| crystal | case | method | remark | electromechanical coupling coefficient k_t² [%] |
|---|---|---|---|---|
| wz-Ga0.75Sc0.25N containing compensating V_cation (4.17% of cation sites) and V_N (4.17% of N sites) | 0 GPa, Ga34Sc12N46 quasirandom supercell, single configuration | r2SCAN+rVV10 | not checked against measurements | 2.2 |